Simulation summary

reaction AlH3(N(CH3)3)* → AlH3* + N(CH3)3* on Al-terminated RuAl(100) precovered with 3.1 (Cp) per nm², in-plane cell area 1.61 nm² by RPBE//rev-vdW-DF2 (remark: no saddle, and the path may rise further; the reactant is unbound in this method, so this means little) → energy of the proposed path's top above the adsorbed reactant 0.28 eV
reaction Ni(acac)2* → Ni(acac)* + acac* on Al/Ni-terminated NiAl(110) precovered with 1.8 CH3CH(CH2)CH3 per nm², 1.64 nm² cell, acac: acetylacetonate by RPBE//rev-vdW-DF2 (remark: the barrier may be far too high, as the top wasn't joined to the reactant; no saddle, as the path falls straight to the products; the reactant is unbound in this method, so this means little) → energy of the proposed path's top above the adsorbed reactant 0.71 eV
the reaction MoO2(acac)2* → MoO2(acac)* + acac* on Mo(321), acac: acetylacetonate by optB88-vdW//rev-vdW-DF2 (remark: the same calculation in rev-vdW-DF2 missed its lab check; the barrier may be far too high, as the path may not begin at the reactant's lowest pose; no saddle, as the path falls straight to the products) → energy of the proposed path's top above the adsorbed reactant 0.23 eV, energy of the proposed path's top relative to the gas-phase reactant -6.75 eV
reaction Ir(hfac)* → Ir* + hfac* on Ir(100), hfac: hexafluoroacetylacetonate by rev-vdW-DF2 (remark: this method missed its lab check; an earlier saddle may be higher; no saddle was found on the path) → energy of the proposed path's top above the adsorbed reactant 0.79 eV